Calculated properties

1. PbSnSb₂ (R3m), at 3 GPa: vdW-DF-C09 calculated electronic band gap 0.00 eV
2. ordered Si₀.₅Ge₀.₅ (Pm): PET-OMAD-S (machine-learned potential) mean atomic volume 21.2 Å3/atom
3. SnSi₅C₆ (P3m1): MACE-MPA-0 (machine-learned potential) lowest zone-center optical phonon frequency (negative if imaginary) 82.72 cm^-1
4. ordered Ga₀.₂Al₀.₈Sb (Imm2): DFT-PBEsol mean atomic volume 29.2 Å3/atom
5. In₃GaSbBi₃ (Pmm2): DFT (r2SCAN) (remark: doubtful) electronic density of states near the Fermi level (within about 0.2 eV) 0.293 states/eV per atom
6. PbNbO₃ (I4/m): DFT-PBE mean atomic volume 16.3 Å3/atom
7. GeSb2S4, sheet: HSEsol calculated lowest direct bandgap 0.651 eV
8. cubic ZnZrF₆: PBE+U mean atomic volume 16.7 Å3/atom